With DFT-r2SCAN, we obtain for a pair made of a Cl atom occupying an O lattice site and a Si atom occupying an Al lattice site (Cl_O–Si_Al) in alpha-aluminum(III) oxide (charge 0, C1 symmetry, atom: the defect's Si, with 3 O as neighbours) an Einstein frequency along the stiffest axis (all other atoms fixed) of 554 cm-1, a single-atom vibrational frequency along the axis of intermediate stiffness with all other atoms frozen of 541 cm-1 and a single-atom vibrational frequency in the softest direction with all other atoms frozen of 502 cm-1. Calculations on a pair made of a S atom occupying a C lattice site and interstitial N (S_C–N_i) in 4H-carborundum (P6_3mc) (4H polytype, charge +1, C1 symmetry, atom: the defect's N, with 1 C and 2 Si as neighbours) with DFT-r2SCAN yield an Einstein frequency along the stiffest axis (all other atoms fixed) of 1128 cm-1, a single-atom vibrational frequency along the axis of intermediate stiffness with all other atoms frozen of 730 cm-1 and a single-atom vibrational frequency in the softest direction with all other atoms frozen of 288 cm-1. Calculations on a pair made of an O atom occupying an As lattice site and interstitial H (O_As–H_i) in zincblende aluminium arsenide (F-43m) (charge +2, Cs symmetry, atom: the defect's H, with 1 O as neighbours) with DFT-r2SCAN yield an Einstein frequency along the stiffest axis (all other atoms fixed) of 3391 cm-1, a single-atom vibrational frequency along the axis of intermediate stiffness with all other atoms frozen of 1054 cm-1 and a single-atom vibrational frequency in the softest direction with all other atoms frozen of 511 cm-1. With DFT-r2SCAN, we obtain for a pair made of an Al atom occupying a Ge lattice site and a P atom occupying a Ge lattice site (Al_Ge–P_Ge) in α-quartz germanium(IV) oxide (P3_121) (charge 0, C1 symmetry, atom: the defect's Al, with 4 O as neighbours) an Einstein frequency along the stiffest axis (all other atoms fixed) of 583 cm-1, a single-atom vibrational frequency along the axis of intermediate stiffness with all other atoms frozen of 544 cm-1 and a single-atom vibrational frequency in the softest direction with all other atoms frozen of 464 cm-1. With DFT-r2SCAN, we obtain for Cu on Ga's site next to O on As's site in zinc-blende GaAs (F-43m) (charge -1, C3v symmetry, atom: the defect's O, with 3 Ga as neighbours) an Einstein frequency along the stiffest axis (all other atoms fixed) of 388 cm-1, a single-atom vibrational frequency along the axis of intermediate stiffness with all other atoms frozen of 388 cm-1 and a single-atom vibrational frequency in the softest direction with all other atoms frozen of 253 cm-1. With DFT-r2SCAN, we obtain for a pair made of an Al atom occupying a Si lattice site and an Al atom occupying a Si lattice site (Al_Si–Al_Si) in hafnon (hafnium(IV) silicate) (charge 0, C1 symmetry, atom: the defect's Al, with 4 O as neighbours) an Einstein frequency along the stiffest axis (all other atoms fixed) of 699 cm-1, a single-atom vibrational frequency along the axis of intermediate stiffness with all other atoms frozen of 546 cm-1 and a single-atom vibrational frequency in the softest direction with all other atoms frozen of 411 cm-1. With DFT-r2SCAN, we obtain for a pair made of a vacancy on the B sublattice and interstitial H (V_B–H_i) in cubic boron monoarsenide (charge -2, nearly C3v symmetry, atom: the defect's H, with 1 As as neighbours) (remark: the structure may be metastable in r2SCAN; may depend on the cell's size and k-points) an Einstein frequency along the stiffest axis (all other atoms fixed) of 2005 cm-1 and a single-atom vibrational frequency along the axis of intermediate stiffness with all other atoms frozen of 267 cm-1. With DFT-r2SCAN, we obtain for a pair made of an O atom occupying a P lattice site and a Si atom occupying an In lattice site (O_P–Si_In) in zincblende indium monophosphide (charge +2, Cs symmetry, atom: the defect's Si, with 1 O and 3 P as neighbours) (remark: the defect has a further local mode, which wasn't calculated) an Einstein frequency along the stiffest axis (all other atoms fixed) of 569 cm-1, a single-atom vibrational frequency along the axis of intermediate stiffness with all other atoms frozen of 354 cm-1 and a single-atom vibrational frequency in the softest direction with all other atoms frozen of 324 cm-1. With DFT-r2SCAN, we obtain for C on O's site next to Si on Zr's site in monoclinic ZrO2 (P21/c) (charge +3, at a 3-fold site of O, C1 symmetry, atom: the defect's Si, with 4 O and 1 C as neighbours) an Einstein frequency along the stiffest axis (all other atoms fixed) of 628 cm-1, a single-atom vibrational frequency along the axis of intermediate stiffness with all other atoms frozen of 534 cm-1 and a single-atom vibrational frequency in the softest direction with all other atoms frozen of 440 cm-1. Calculations on a pair made of a Cu atom occupying a Zn lattice site and a Na atom occupying a Zn lattice site (Cu_Zn–Na_Zn) in wurtzite zinc monoxide (charge 0, Cs symmetry, atom: the defect's Na, with 4 O as neighbours) with RPBE at r2SCAN's lattice yield an Einstein frequency along the stiffest axis (all other atoms fixed) of 295 cm-1. With DFT-r2SCAN, we obtain for a pair made of a N atom occupying an O lattice site and a N atom occupying an O lattice site (N_O–N_O) in ferroelectric orthorhombic hafnium(IV) oxide (charge +4, at a 4-fold site of O, C1 symmetry, atom: one of the defect's two N, with 1 N and 3 Hf as neighbours) an Einstein frequency along the stiffest axis (all other atoms fixed) of 1542 cm-1, a single-atom vibrational frequency along the axis of intermediate stiffness with all other atoms frozen of 534 cm-1 and a single-atom vibrational frequency in the softest direction with all other atoms frozen of 250 cm-1. With DFT-r2SCAN, we obtain for a pair made of a N atom occupying an O lattice site and an Y atom occupying a Zr lattice site (N_O–Y_Zr) in HfZrO4 (hafnium zirconate) (Pc) (polar orthorhombic phase, Hf and Zr in alternate (001) planes, charge +1, at a 3-fold site of O, C1 symmetry, atom: the defect's N, with 1 O, 2 Hf and 1 Y as neighbours) an Einstein frequency along the stiffest axis (all other atoms fixed) of 821 cm-1, a single-atom vibrational frequency along the axis of intermediate stiffness with all other atoms frozen of 577 cm-1 and a single-atom vibrational frequency in the softest direction with all other atoms frozen of 345 cm-1. Calculations on Cl on O's site next to interstitial H in Cu2O (Pn-3m) (charge -2, C1 symmetry, atom: the defect's H, with 4 Cu as neighbours) with DFT-r2SCAN (remark: the structure may be metastable in r2SCAN) yield an Einstein frequency along the stiffest axis (all other atoms fixed) of 1606 cm-1, a single-atom vibrational frequency along the axis of intermediate stiffness with all other atoms frozen of 1145 cm-1 and a single-atom vibrational frequency in the softest direction with all other atoms frozen of 909 cm-1. Calculations on a pair made of a La atom occupying a Zr lattice site and a P atom occupying a Si lattice site (La_Zr–P_Si) in zircon-type ZrSiO4 (charge -2, C1 symmetry, atom: the defect's P, with 3 O and 1 Si as neighbours) with PBEsol at r2SCAN's lattice yield an Einstein frequency along the stiffest axis (all other atoms fixed) of 719 cm-1. With DFT-r2SCAN, we obtain for interstitial B (B_i) in c-boron nitride (charge -1, Cs but nearly C2v symmetry, atom: the defect's B, with 1 N and 2 B as neighbours) an Einstein frequency along the stiffest axis (all other atoms fixed) of 1323 cm-1, a single-atom vibrational frequency along the axis of intermediate stiffness with all other atoms frozen of 1164 cm-1 and a single-atom vibrational frequency in the softest direction with all other atoms frozen of 617 cm-1. With DFT-r2SCAN, we obtain for C on Ge's site next to S on Ge's site in diamond-cubic Ge (Fd-3m) (at the measured lattice, charge +1, C3v symmetry, atom: the defect's C, with 3 Ge as neighbours) an Einstein frequency along the stiffest axis (all other atoms fixed) of 599 cm-1, a single-atom vibrational frequency along the axis of intermediate stiffness with all other atoms frozen of 599 cm-1 and a single-atom vibrational frequency in the softest direction with all other atoms frozen of 311 cm-1.